Relaxed structures from a DFT study of one H2 molecule in amorphous CaMgSi2O6

They can include metastable forms, forms that only their symmetry keeps from distorting, and reference structures, such as a clean host or a free molecule. Many lattices were held, and may come from another functional. Learned potentials proposed many of the starting structures, and made any amorphous part.

A cell of the film with one added H2 (11 Ca, 2 H, 11 Mg, 66 O and 22 Si atoms), relaxed in r2SCAN+rVV10:
112
Lattice="11.088 0.1315 -0.0859 0.1292 11.3182 0.2728 -0.0881 0.2735 10.9862" pbc="T T T"
Ca 3.636 3.922 0.145
Si 8.707 8.828 0.146
O 2.711 0.311 0.284
O 0.092 6.648 0.446
Ca 7.09 5.296 0.598
O 8.614 7.271 0.638
O 5.022 7.886 0.815
O 9.339 4.868 0.882
O 1.984 9.003 0.85
O 5.448 10.488 0.92
O 1.607 4.384 1.198
Mg 1.916 6.341 1.181
O 9.358 9.762 1.189
H 9.373 0.826 1.288
O 6.836 2.744 1.297
Si 9.886 6.365 1.266
Mg 4.084 0.896 1.5
O 5.036 5.047 1.668
H 9.164 1.126 1.943
Si 5.254 9.109 1.882
O 3.072 2.482 2.302
Si 1.775 3.451 2.52
Si 2.295 8.934 2.511
O 3.833 9.465 2.578
O 0.391 2.508 2.687
O 5.561 0.915 2.789
Si 6.534 2.188 2.849
O 10.147 6.343 2.84
O 2.061 7.376 2.821
Ca 9.23 4.077 3.049
O 6.388 8.902 2.959
Ca 10.212 10.282 3.066
Si 5.621 4.92 3.163
O 7.217 5.29 3.181
O 1.356 9.963 3.278
O 8.002 2.15 3.484
O 5.589 3.325 3.603
O 1.766 4.452 3.799
O 10.546 0.663 4.306
Si 0.232 1.955 4.252
O 4.878 5.786 4.339
Ca 4.026 1.642 4.415
Ca 0.663 6.562 4.438
Mg 6.867 9.478 4.711
O 10.288 3.135 4.829
O 1.681 1.81 4.949
O 10.648 8.722 4.869
O 8.596 10.422 4.922
Mg 8.606 1.066 4.975
O 3.578 10.81 5.04
O 3.893 8.095 5.196
Ca 1.363 10.637 5.442
Ca 7.47 6.019 5.46
O 6.508 1.292 5.601
Mg 2.267 3.905 5.553
Si 4.212 6.528 5.645
Si 9.347 9.156 5.703
O 8.05 8.182 5.851
Si 4.092 9.56 5.864
O 3.976 3.172 6.064
O 2.775 5.889 6.095
O 9.641 5.532 6.245
O 5.635 9.748 6.322
O 6.717 4.138 6.532
Si 6.872 2.553 6.572
Mg 10.133 3.604 6.637
O 5.385 6.601 6.781
O 8.436 2.201 6.964
O 1.111 3.631 7.129
O 10.025 9.685 7.145
O 3.058 9.608 7.17
Mg 6.146 11.348 7.439
Si 4.335 3.046 7.603
O 5.716 2.119 7.776
Si 9.425 5.735 7.864
Ca 6.564 8.185 8.01
O 7.641 10.272 8.02
O 7.936 6.322 8.149
O 3.114 2.038 8.213
Mg 6.143 5.231 8.282
Ca 2.121 5.802 8.33
Si 1.609 2.758 8.391
Si 9.161 10.205 8.419
O 9.557 4.195 8.458
O 4.32 4.371 8.499
O 0.658 1.468 8.621
O 10.734 6.39 8.564
Si 2.851 9.094 8.691
O 1.642 8.08 8.792
O 9.658 11.64 8.945
Mg 8.476 2.692 8.984
O 4.242 8.414 9.213
O 5.35 11.057 9.279
Mg 3.714 0.805 9.621
Si 10.628 1.062 9.607
O 1.741 3.777 9.618
Mg 11.068 7.924 9.598
O 9.47 9.099 9.645
O 2.534 10.457 9.55
O 6.918 3.619 9.819
O 5.768 6.497 9.888
O 9.902 2.278 10.308
O 7.052 1.008 10.432
Ca 10.83 4.391 10.482
Si 4.511 7.329 10.466
O 7.159 9.547 10.557
Si 6.302 10.925 10.57
O 3.144 6.472 10.651
O 4.735 2.175 10.792
Si 6.337 2.468 10.8
O 0.324 11.113 10.898
Si 1.863 10.683 11.056

A cell of the film with one added H2 (11 Ca, 2 H, 11 Mg, 66 O and 22 Si atoms), relaxed in r2SCAN+rVV10:
112
Lattice="11.088 0.1315 -0.0859 0.1292 11.3182 0.2728 -0.0881 0.2735 10.9862" pbc="T T T"
Ca 3.668 3.974 0.145
O 11.155 6.707 0.216
O 2.716 0.254 0.324
Ca 7.074 5.286 0.614
O 8.628 7.293 0.617
O 5.08 7.859 0.839
O 2.067 8.918 0.778
O 9.325 4.85 0.923
O 5.468 10.469 0.904
Mg 1.899 6.371 1.061
O 9.146 9.891 1.11
O 6.714 2.762 1.238
O 1.649 4.418 1.246
Si 9.897 6.358 1.208
Mg 4.072 0.903 1.495
O 5.042 5.057 1.704
Si 5.301 9.102 1.881
O 3.031 2.482 2.34
Si 2.369 8.849 2.441
Si 1.77 3.493 2.575
O 3.873 9.436 2.576
O 0.315 2.627 2.686
O 2.162 7.29 2.747
O 5.533 0.914 2.794
Si 6.518 2.183 2.789
O 10.23 6.422 2.767
Ca 10.201 10.129 2.945
O 6.433 8.905 2.96
Ca 9.233 4.129 3.165
Si 5.632 4.915 3.193
O 7.228 5.292 3.215
O 1.351 9.827 3.16
O 8.033 2.116 3.281
O 5.613 3.311 3.612
O 1.718 4.469 3.865
O 10.615 0.534 4.021
Si 0.19 1.872 4.178
Ca 3.977 1.647 4.391
O 4.899 5.778 4.38
Ca 0.768 6.587 4.386
Mg 6.902 9.468 4.711
Mg 8.67 1.056 4.751
O 1.641 1.828 4.866
O 10.119 2.808 4.912
O 10.699 8.703 4.869
O 8.645 10.39 4.867
O 3.555 10.799 5.031
O 3.881 8.1 5.204
Ca 1.329 10.459 5.296
Ca 7.411 6.008 5.508
Mg 2.188 3.85 5.603
O 6.785 1.324 5.651
Si 4.204 6.532 5.664
Si 9.384 9.145 5.688
O 8.089 8.172 5.85
Si 4.104 9.571 5.871
O 3.905 3.132 6.06
O 2.763 5.886 6.092
O 9.514 5.298 6.196
O 5.657 9.779 6.298
O 6.654 4.131 6.549
H 0.886 0.738 6.723
Si 6.944 2.571 6.689
Mg 10.079 3.466 6.72
O 5.366 6.638 6.809
H 0.501 0.223 7.112
O 10.047 9.699 7.12
O 1.022 3.49 7.16
O 3.092 9.604 7.188
O 8.434 2.344 7.306
Mg 6.188 11.379 7.423
Si 4.307 3.046 7.592
O 5.659 2.079 7.734
Si 9.452 5.735 7.791
Ca 6.609 8.212 8.04
O 7.69 10.346 8.025
O 7.947 6.297 8.103
O 10.751 6.619 8.139
O 3.067 2.098 8.277
Mg 6.123 5.249 8.279
Ca 2.113 5.896 8.314
Si 9.213 10.242 8.403
Si 1.592 2.848 8.521
O 4.322 4.384 8.466
O 9.723 4.323 8.634
Si 2.86 9.133 8.715
O 1.664 8.111 8.844
O 9.865 11.604 8.935
O 0.697 1.653 9.122
Mg 8.509 2.916 9.167
O 5.298 11.053 9.24
O 4.254 8.478 9.261
Mg 11.015 7.906 9.471
O 2.455 10.507 9.532
Mg 3.657 0.794 9.611
O 1.762 4.005 9.615
O 9.453 9.108 9.625
Si 10.566 1.039 9.827
O 6.826 3.661 9.811
O 5.798 6.528 9.875
O 6.983 1.011 10.383
O 7.089 9.496 10.448
O 9.712 2.176 10.526
Si 4.544 7.357 10.466
Si 6.266 10.909 10.519
O 3.189 6.486 10.629
Si 6.257 2.459 10.748
Ca 10.896 4.162 10.737
O 4.657 2.168 10.759
Si 8.551 9.117 11.076
Si 1.848 10.651 11.08
O 0.291 11.07 11.092

A cell of the film with one added H2 (11 Ca, 2 H, 11 Mg, 66 O and 22 Si atoms), relaxed in r2SCAN+rVV10:
112
Lattice="11.088 0.1315 -0.0859 0.1292 11.3182 0.2728 -0.0881 0.2735 10.9862" pbc="T T T"
Ca 3.642 3.923 0.162
Si 8.686 8.898 0.155
O 2.695 0.296 0.268
O 0.11 6.673 0.437
Ca 7.094 5.291 0.586
O 8.663 7.351 0.693
O 9.332 4.906 0.846
O 5.006 7.889 0.838
O 1.981 8.975 0.821
O 5.438 10.487 0.896
O 1.605 4.39 1.203
Mg 1.922 6.345 1.172
O 9.203 9.956 1.161
O 6.814 2.739 1.256
Si 9.914 6.378 1.261
Mg 4.064 0.89 1.48
O 5.06 5.038 1.682
Si 5.218 9.135 1.884
O 3.065 2.482 2.296
Si 1.77 3.454 2.523
Si 2.272 8.932 2.486
O 3.79 9.516 2.552
O 0.378 2.518 2.682
O 5.543 0.903 2.757
Si 6.549 2.15 2.803
O 10.227 6.286 2.826
O 2.083 7.373 2.816
Ca 9.246 4.026 2.995
H 8.301 8.314 3.049
O 6.317 8.947 2.999
Ca 10.145 10.272 3.061
Si 5.658 4.9 3.171
O 7.254 5.282 3.183
O 1.296 9.936 3.235
O 8.042 2.053 3.37
H 8.906 7.993 3.362
O 5.645 3.299 3.596
O 1.768 4.444 3.809
Si 0.222 1.935 4.238
O 10.552 0.634 4.26
Ca 4.036 1.628 4.399
O 4.915 5.759 4.355
Ca 0.713 6.555 4.447
Mg 6.88 9.476 4.747
O 10.243 3.079 4.825
Mg 8.617 1.079 4.947
O 1.67 1.804 4.936
O 10.676 8.728 4.936
O 8.605 10.423 4.961
O 3.569 10.791 5.034
O 3.914 8.078 5.186
Ca 1.347 10.593 5.41
Ca 7.496 6.019 5.474
O 6.523 1.304 5.573
Mg 2.26 3.878 5.56
Si 4.235 6.513 5.649
Si 9.368 9.176 5.76
O 8.077 8.195 5.939
Si 4.095 9.546 5.859
O 3.973 3.154 6.051
O 2.793 5.876 6.093
O 9.639 5.506 6.268
O 5.634 9.749 6.329
O 6.719 4.137 6.523
Si 6.874 2.553 6.565
Mg 10.117 3.577 6.635
O 5.401 6.604 6.792
O 8.433 2.194 6.965
O 1.091 3.598 7.129
O 3.055 9.578 7.16
O 10.05 9.751 7.186
Mg 6.143 11.357 7.426
Si 4.329 3.037 7.592
O 5.708 2.106 7.755
Si 9.424 5.7 7.889
Ca 6.592 8.19 8.032
O 7.65 10.312 8.032
O 3.101 2.039 8.208
O 7.941 6.294 8.184
Mg 6.149 5.22 8.289
Ca 2.143 5.803 8.338
Si 1.602 2.764 8.412
Si 9.166 10.268 8.448
O 9.565 4.155 8.473
O 4.323 4.366 8.482
O 10.726 6.364 8.593
O 9.504 0.389 8.727
O 0.653 1.491 8.724
Si 2.842 9.083 8.685
O 1.636 8.063 8.785
Mg 8.484 2.644 9.004
O 4.232 8.418 9.229
O 5.32 11.045 9.253
O 2.501 10.452 9.528
Mg 3.691 0.794 9.604
O 1.758 3.81 9.614
Mg 11.052 7.931 9.582
Si 10.612 1.081 9.7
O 9.481 9.155 9.672
O 6.907 3.608 9.785
O 5.77 6.506 9.899
O 7.025 1.001 10.385
O 9.884 2.288 10.413
Ca 10.835 4.397 10.476
Si 4.511 7.335 10.478
O 7.124 9.516 10.515
Si 6.281 10.91 10.538
O 3.153 6.465 10.658
O 4.712 2.169 10.766
Si 6.314 2.46 10.762
O 0.303 11.086 10.933
Si 1.849 10.665 11.043

A cell of the film with one added H2 (11 Ca, 2 H, 11 Mg, 66 O and 22 Si atoms), relaxed in r2SCAN+rVV10:
112
Lattice="11.088 0.1315 -0.0859 0.1292 11.3182 0.2728 -0.0881 0.2735 10.9862" pbc="T T T"
Ca 3.643 3.921 0.159
O 2.694 0.321 0.3
O 0.099 6.669 0.473
Ca 7.08 5.307 0.599
O 8.633 7.329 0.671
O 9.323 4.89 0.823
O 5.014 7.868 0.829
O 1.988 8.997 0.859
O 5.427 10.474 0.895
O 1.606 4.383 1.206
Mg 1.923 6.343 1.185
O 9.238 9.903 1.159
O 6.822 2.732 1.272
Si 9.879 6.369 1.26
Mg 4.077 0.901 1.493
O 5.041 5.026 1.686
Si 5.24 9.107 1.878
O 3.074 2.485 2.314
Si 1.773 3.45 2.528
Si 2.281 8.928 2.522
O 3.821 9.459 2.586
O 0.384 2.504 2.681
O 5.551 0.889 2.774
Si 6.55 2.143 2.817
O 10.122 6.277 2.832
O 2.048 7.37 2.836
O 6.382 8.905 2.945
Ca 9.227 4.008 2.967
Ca 10.164 10.328 3.04
Si 5.65 4.89 3.17
O 7.246 5.261 3.165
O 1.327 9.955 3.276
O 8.043 2.05 3.383
O 5.638 3.29 3.604
O 1.755 4.442 3.813
Si 0.219 1.956 4.25
O 10.535 0.661 4.298
Ca 4.038 1.626 4.413
O 4.931 5.764 4.358
Ca 0.603 6.535 4.413
O 10.497 8.706 4.744
Mg 6.813 9.503 4.698
O 10.259 3.132 4.814
O 1.668 1.801 4.944
O 8.534 10.454 4.928
Mg 8.597 1.08 4.965
O 3.564 10.789 5.047
O 3.92 8.076 5.231
Ca 7.511 6.02 5.439
Ca 1.36 10.651 5.427
O 6.519 1.32 5.58
Mg 2.284 3.904 5.565
Si 4.263 6.505 5.665
Si 9.273 9.166 5.664
O 7.978 8.199 5.849
Si 4.086 9.553 5.89
O 3.988 3.148 6.06
O 2.847 5.841 6.127
O 9.679 5.558 6.262
H 1.569 7.764 6.343
O 5.626 9.773 6.335
H 0.859 8.006 6.352
O 6.742 4.151 6.526
Si 6.882 2.566 6.569
Mg 10.139 3.613 6.626
O 5.435 6.598 6.795
O 8.443 2.202 6.963
O 1.109 3.606 7.127
O 10.01 9.645 7.106
O 3.059 9.605 7.198
Mg 6.157 11.367 7.433
Si 4.345 3.043 7.603
O 5.73 2.122 7.769
Si 9.451 5.739 7.883
Ca 6.588 8.199 8.008
O 7.66 10.303 8.015
O 3.122 2.045 8.219
O 7.967 6.33 8.174
Mg 6.164 5.237 8.28
Si 1.62 2.768 8.406
Ca 2.146 5.812 8.355
Si 9.183 10.208 8.398
O 9.578 4.188 8.456
O 4.338 4.372 8.491
O 10.76 6.384 8.595
O 0.685 1.484 8.701
Si 2.861 9.105 8.726
O 1.656 8.093 8.869
O 9.72 11.635 8.903
Mg 8.483 2.693 8.983
O 4.255 8.418 9.229
O 5.33 11.06 9.255
Mg 3.698 0.802 9.625
Si 10.624 1.055 9.642
O 1.761 3.809 9.614
Mg 11.066 7.928 9.627
O 9.476 9.121 9.65
O 2.536 10.472 9.571
O 6.917 3.615 9.802
O 5.775 6.494 9.893
O 9.871 2.257 10.341
O 7.033 0.996 10.405
Ca 10.837 4.378 10.476
Si 4.518 7.324 10.47
O 7.128 9.523 10.511
Si 6.282 10.913 10.544
O 3.155 6.46 10.656
O 4.724 2.172 10.779
Si 6.329 2.46 10.774
O 0.31 11.095 10.929
Si 8.596 9.15 11.128
Si 1.856 10.683 11.075

A cell of the film with one added H2 (11 Ca, 2 H, 11 Mg, 66 O and 22 Si atoms), relaxed in r2SCAN+rVV10:
112
Lattice="11.088 0.1315 -0.0859 0.1292 11.3182 0.2728 -0.0881 0.2735 10.9862" pbc="T T T"
Ca 3.658 3.939 0.192
O 11.146 6.665 0.244
O 2.71 0.212 0.371
Ca 7.068 5.254 0.66
O 8.62 7.258 0.659
O 2.061 8.878 0.825
O 5.074 7.827 0.876
O 5.463 10.436 0.948
O 9.318 4.817 0.974
Mg 1.891 6.34 1.093
Si 9.892 6.325 1.247
O 9.138 9.856 1.156
O 6.705 2.732 1.275
O 1.641 4.387 1.287
Mg 4.067 0.869 1.535
O 5.034 5.028 1.743
Si 5.297 9.067 1.922
O 3.024 2.45 2.378
Si 2.369 8.804 2.488
Si 1.762 3.459 2.613
O 3.87 9.398 2.619
O 0.308 2.592 2.721
O 5.529 0.884 2.832
Si 6.511 2.156 2.827
O 10.234 6.404 2.804
O 2.169 7.243 2.784
O 6.429 8.87 3.002
Ca 10.197 10.062 2.996
Ca 9.23 4.106 3.219
Si 5.623 4.885 3.232
O 1.349 9.772 3.217
O 8.024 2.095 3.323
O 7.219 5.263 3.255
O 5.603 3.281 3.65
O 1.706 4.428 3.909
O 10.6 0.493 4.039
Si 0.179 1.828 4.206
Ca 3.976 1.612 4.432
O 4.891 5.746 4.421
Ca 0.773 6.557 4.428
Mg 8.661 1.018 4.781
Mg 6.894 9.429 4.756
O 1.63 1.77 4.899
O 10.114 2.761 4.95
O 10.688 8.659 4.92
O 8.638 10.35 4.914
O 3.56 10.764 5.072
O 3.87 8.063 5.25
Ca 1.333 10.45 5.337
Mg 2.176 3.807 5.646
Ca 7.396 5.97 5.554
O 6.768 1.284 5.687
Si 4.195 6.495 5.707
Si 9.375 9.106 5.738
O 8.077 8.135 5.902
Si 4.097 9.534 5.915
O 3.894 3.093 6.101
O 2.755 5.846 6.133
O 9.501 5.252 6.229
O 5.65 9.736 6.346
O 6.643 4.091 6.589
Si 6.933 2.531 6.725
H 0.817 0.708 6.772
Mg 10.069 3.42 6.757
O 5.357 6.6 6.852
H 0.418 0.186 7.136
O 1.009 3.439 7.198
O 3.079 9.575 7.229
O 10.038 9.663 7.169
O 8.423 2.299 7.34
Mg 6.176 11.341 7.466
Si 4.299 3.008 7.632
O 5.65 2.04 7.773
Si 9.444 5.69 7.824
O 7.941 6.255 8.139
Ca 6.605 8.173 8.076
O 7.68 10.313 8.07
O 10.744 6.573 8.171
O 3.059 2.061 8.32
Mg 6.118 5.206 8.325
Ca 2.111 5.86 8.357
Si 9.202 10.209 8.45
O 4.315 4.346 8.506
Si 1.583 2.808 8.563
O 9.713 4.279 8.669
Si 2.849 9.097 8.755
O 1.653 8.074 8.883
O 9.855 11.57 8.985
O 0.697 1.609 9.17
Mg 8.502 2.868 9.204
O 4.245 8.441 9.298
O 5.288 11.017 9.285
Mg 11.001 7.867 9.498
O 2.445 10.467 9.578
Mg 3.646 0.757 9.654
O 1.75 3.97 9.652
O 9.443 9.071 9.668
O 6.82 3.623 9.846
Si 10.562 1.002 9.876
O 5.794 6.494 9.915
O 6.975 0.978 10.422
Si 4.539 7.322 10.505
O 7.081 9.462 10.492
O 9.709 2.143 10.568
Si 6.259 10.875 10.561
O 3.184 6.449 10.667
O 4.649 2.134 10.798
Si 6.249 2.426 10.785
Ca 10.883 4.136 10.773
Si 8.544 9.084 11.121
Si 1.841 10.61 11.127
O 0.284 11.032 11.141

A cell of the film with one added H2 (11 Ca, 2 H, 11 Mg, 66 O and 22 Si atoms), relaxed in r2SCAN+rVV10:
112
Lattice="11.088 0.1315 -0.0859 0.1292 11.3182 0.2728 -0.0881 0.2735 10.9862" pbc="T T T"
Ca 3.645 3.981 0.13
O 11.109 6.601 0.103
O 2.864 0.297 0.295
Ca 7.062 5.285 0.634
O 8.566 7.191 0.581
O 5.087 7.898 0.819
O 2.043 9.057 0.884
O 9.629 9.575 0.911
O 9.308 4.801 0.982
Mg 1.862 6.381 1.041
O 5.495 10.517 0.952
O 6.717 2.822 1.248
O 1.645 4.425 1.232
Si 9.881 6.319 1.174
Mg 4.152 0.965 1.487
O 5.016 5.084 1.698
Si 5.329 9.12 1.882
O 3.042 2.5 2.339
Si 2.407 8.868 2.513
Si 1.769 3.5 2.56
O 3.923 9.429 2.627
O 0.329 2.625 2.691
O 10.288 6.47 2.708
O 2.194 7.29 2.713
O 5.575 0.959 2.812
Si 6.533 2.249 2.804
O 6.49 8.916 2.933
Ca 10.272 10.047 2.932
Si 5.614 4.957 3.183
O 7.209 5.335 3.207
O 8.043 2.195 3.3
Ca 9.25 4.21 3.272
O 1.412 9.778 3.345
O 5.602 3.358 3.619
O 1.71 4.479 3.846
O 10.605 0.516 3.975
Si 0.187 1.851 4.165
Ca 3.976 1.655 4.382
O 4.896 5.828 4.374
Ca 0.799 6.634 4.375
Mg 8.669 1.048 4.709
Mg 6.876 9.483 4.707
O 8.627 10.385 4.806
O 1.619 1.779 4.899
O 10.123 2.762 4.925
O 10.65 8.665 4.851
O 3.555 10.837 5.062
O 3.841 8.126 5.224
Ca 1.327 10.578 5.417
Ca 7.338 6.018 5.505
Mg 2.213 3.888 5.569
O 6.795 1.321 5.655
Si 4.183 6.56 5.661
Si 9.354 9.153 5.655
O 8.054 8.192 5.86
Si 4.078 9.594 5.891
O 3.912 3.147 6.034
O 9.451 5.236 6.075
O 2.749 5.894 6.061
O 5.635 9.778 6.303
O 6.633 4.118 6.566
Si 6.948 2.562 6.698
Mg 10.11 3.445 6.712
O 5.333 6.644 6.814
O 1.071 3.613 7.127
O 10.032 9.776 7.062
O 3.068 9.654 7.212
O 8.436 2.338 7.33
Mg 6.162 11.381 7.424
Si 4.291 3.037 7.568
Si 9.435 5.748 7.65
O 5.642 2.071 7.732
O 10.746 6.653 7.894
O 7.928 6.276 7.999
Ca 6.621 8.205 8.014
O 7.644 10.339 7.985
O 3.046 2.053 8.213
Mg 6.092 5.252 8.274
Ca 2.081 5.806 8.257
Si 1.554 2.787 8.426
Si 9.151 10.156 8.373
O 4.279 4.37 8.456
O 9.757 4.395 8.562
O 0.524 1.565 8.703
Si 2.839 9.118 8.726
O 1.689 8.034 8.788
Mg 8.512 3.048 9.127
O 9.802 11.383 9.15
Mg 10.978 7.813 9.336
O 4.252 8.5 9.264
O 5.353 11.064 9.286
O 9.23 8.826 9.409
Mg 3.719 0.824 9.582
O 1.713 3.833 9.631
O 2.423 10.487 9.562
Si 10.565 1.084 9.739
O 6.83 3.719 9.807
O 5.795 6.543 9.865
H 0.418 9.438 9.977
O 7.018 1.065 10.439
O 9.741 2.27 10.386
Si 4.541 7.372 10.462
H 11.09 9.526 10.512
O 3.184 6.5 10.633
O 7.171 9.596 10.585
Si 6.306 10.966 10.578
O 4.692 2.226 10.735
Ca 10.886 4.212 10.736
Si 6.285 2.516 10.753
Si 8.616 8.989 10.989
Si 1.895 10.758 11.125
O 0.445 11.459 11.208

A cell of the film with one added H2 (11 Ca, 2 H, 11 Mg, 66 O and 22 Si atoms), relaxed in r2SCAN+rVV10:
112
Lattice="10.9165 -0.1221 -0.0619 -0.1246 11.3665 -0.1936 -0.0607 -0.1931 11.0046" pbc="T T T"
Mg 10.315 2.582 0.045
O 2.18 9.851 -0.031
Mg 2.447 7.912 0.229
O 8.178 8.411 0.213
H 8.247 3.833 0.265
O 9.089 5.827 0.419
Ca 9.707 10.245 0.472
O 9.083 1.156 0.748
O 3.711 0.654 0.899
Si 7.502 0.944 0.953
Ca 2.511 2.751 1.006
O 4.618 3.643 1.033
Si 8.479 7.106 1.137
Ca 5.97 8.65 1.157
Si 2.514 10.873 1.165
O 4.09 7.082 1.426
Ca 0.261 5.814 1.552
O 7.068 10.973 1.616
O 6.69 2.099 1.745
O 10.728 3.449 1.831
O 1.231 0.221 1.907
O 7.155 6.91 2.007
O 1.648 7.563 1.965
Si 5.597 3.222 2.191
O 9.762 7.43 2.179
O 3.17 10.139 2.454
Si 2.986 6.891 2.617
O 9.784 9.996 2.81
Ca 5.15 0.028 2.856
O 6.445 4.434 2.872
O 2.619 5.394 3.06
O 2.053 2.305 3.242
Si 10.256 3.011 3.315
Si 1.178 0.963 3.412
O 4.832 2.425 3.44
Si 9.937 8.515 3.377
O 5.857 8.949 3.381
O 10.51 1.377 3.527
O 8.642 3.166 3.548
Ca 8.518 0.25 3.942
Mg 7.025 7.109 3.895
O 3.381 7.902 3.91
Mg 1.942 9.436 3.944
Si 7.467 4.149 4.118
Mg 2.083 3.985 4.22
O 0.312 8.303 4.343
O 8.627 8.22 4.367
Si 4.741 8.626 4.479
O 1.59 -0.011 4.61
O 0.093 3.903 4.584
O 6.34 0.74 4.704
O 7.947 5.524 4.788
Si 5.485 2.113 4.946
O 6.552 3.319 5.182
O 5.464 7.335 5.281
O 4.549 9.918 5.412
O 8.091 10.364 5.798
Si 8.635 8.843 5.895
O 4.348 1.879 6.035
O 0.995 6.523 6.024
O 1.968 9.161 5.955
Mg 6.168 10.873 6.043
O 2.452 4.217 6.11
O 8.949 1.928 6.213
Si 0.731 8.194 6.2
Mg 10.627 3.266 6.392
O 10.178 8.932 6.409
Ca 2.794 11.115 6.465
Si 2.125 5.642 6.813
Mg 8.263 5.912 6.756
Si 5.085 6.814 6.787
O 7.789 7.826 6.765
O 3.527 6.456 6.877
O 6.114 5.562 7.028
Ca 9.98 0.037 7.363
Si 8.245 2.702 7.443
Mg 3.49 3.022 7.377
O 9.02 4.158 7.496
O 0.561 2.195 7.67
O 6.685 3.068 7.741
O 5.363 7.975 7.882
O 6.287 0.157 8.044
O 0.892 7.996 7.963
O 1.542 5.113 8.248
Si 6.017 4.451 8.295
O 1.061 -0.156 8.382
O 3.434 9.803 8.479
O 3 1.546 8.582
O 4.481 4.185 8.622
O 9.399 6.691 8.58
O 8.53 1.654 8.716
Si 1.381 1.396 8.823
Ca 7.55 8.396 9.03
O 8.414 10.502 8.955
Si 7.514 0.363 9.061
Si 10.724 7.473 9.077
Si 4.371 8.612 9.072
Mg 1.503 9.632 9.081
O 6.854 5.16 9.466
Mg 8.871 5.041 9.59
O 3.591 7.378 9.747
Ca 4.553 0.212 9.773
Si 1.045 5.01 9.786
O 10.591 8.861 9.848
O 10.592 4.06 9.934
O 5.474 9.29 10.06
O 0.693 6.615 10.196
O 0.967 1.697 10.362
O 6.739 0.737 10.468
Ca 4.381 5.288 10.732
H 7.99 3.128 10.752
O 2.141 4.627 10.892

A cell of the film with one added H2 (11 Ca, 2 H, 11 Mg, 66 O and 22 Si atoms), relaxed in r2SCAN+rVV10:
112
Lattice="10.9165 -0.1221 -0.0619 -0.1246 11.3665 -0.1936 -0.0607 -0.1931 11.0046" pbc="T T T"
O 2.166 4.819 -0.073
Mg 10.443 2.587 0.034
O 2.182 9.865 -0.028
Mg 2.387 7.916 0.223
O 8.129 8.425 0.245
O 9.061 5.824 0.434
Ca 9.67 10.273 0.485
O 9.168 1.213 0.589
O 3.753 0.64 0.923
Si 7.59 1.15 0.901
Ca 2.559 2.763 1.082
O 4.596 3.747 1.08
Si 8.451 7.106 1.149
Ca 5.846 8.504 1.136
Si 2.533 10.876 1.175
O 6.946 2.556 1.349
O 4.026 7.037 1.42
Ca 0.236 5.821 1.602
O 10.798 3.435 1.832
O 1.269 0.259 1.918
O 7.264 -0.017 1.968
O 7.126 6.899 2.018
O 1.606 7.619 1.977
Si 5.726 3.318 2.091
O 9.723 7.427 2.201
O 3.156 10.105 2.459
Si 2.919 6.891 2.612
O 9.772 9.999 2.815
Ca 5.179 -0.071 2.914
O 6.457 4.514 2.928
O 2.474 5.409 3.036
O 2.121 2.296 3.319
O 5.107 2.305 3.267
Si 10.276 3.008 3.301
O 5.811 8.949 3.336
Si 1.213 0.967 3.438
Si 9.911 8.52 3.39
O 10.544 1.382 3.524
O 8.659 3.161 3.504
Mg 7.038 7.063 3.911
O 3.367 7.859 3.917
Mg 1.913 9.409 3.939
Ca 8.54 0.293 4.005
Si 7.514 4.155 4.119
Mg 2.053 3.999 4.251
H 4.355 4.99 4.337
O 8.598 8.232 4.383
O 0.281 8.292 4.359
Si 4.726 8.604 4.464
O 1.587 -0.038 4.622
O 0.075 3.915 4.578
O 6.361 0.686 4.77
O 8.002 5.514 4.816
Si 5.554 2.093 4.872
H 4.567 4.655 4.968
O 6.627 3.28 5.162
O 5.477 7.34 5.281
O 4.539 9.896 5.397
O 8.086 10.354 5.834
O 4.32 1.973 5.869
Si 8.622 8.835 5.92
O 1.958 9.134 5.961
O 0.961 6.519 6.059
Mg 6.163 10.819 6.073
O 8.98 1.92 6.187
O 2.323 4.19 6.163
Si 0.709 8.187 6.221
Mg 10.659 3.27 6.396
O 10.165 8.922 6.429
Ca 2.789 11.087 6.458
Si 2.09 5.639 6.849
Mg 8.285 5.902 6.784
O 3.522 6.413 6.848
Si 5.079 6.794 6.781
O 7.781 7.81 6.786
O 6.116 5.551 7.036
Mg 3.495 2.999 7.307
Ca 9.977 0.037 7.384
Si 8.246 2.681 7.412
O 9.019 4.137 7.497
O 0.562 2.194 7.69
O 6.676 3.037 7.691
O 5.336 7.951 7.885
O 0.87 7.998 7.995
O 6.247 0.12 8.059
Si 6.013 4.405 8.278
O 1.545 5.157 8.306
O 1.057 -0.159 8.397
O 3.036 1.495 8.48
O 3.418 9.787 8.478
O 4.467 4.151 8.58
O 9.38 6.679 8.611
O 8.502 1.62 8.675
Si 1.425 1.391 8.805
O 8.405 10.469 8.912
Ca 7.531 8.39 9.047
Si 7.501 0.33 9.05
Si 10.7 7.474 9.109
Si 4.345 8.594 9.072
Mg 1.487 9.634 9.097
O 6.842 5.073 9.478
Mg 8.842 5.019 9.62
Ca 4.554 0.188 9.786
Si 1.018 5.015 9.824
O 3.556 7.368 9.754
O 10.568 4.054 9.938
O 10.571 8.86 9.885
O 5.45 9.253 10.071
O 0.661 6.618 10.239
O 1.099 1.729 10.355
O 6.755 0.655 10.475
Ca 4.316 5.268 10.673
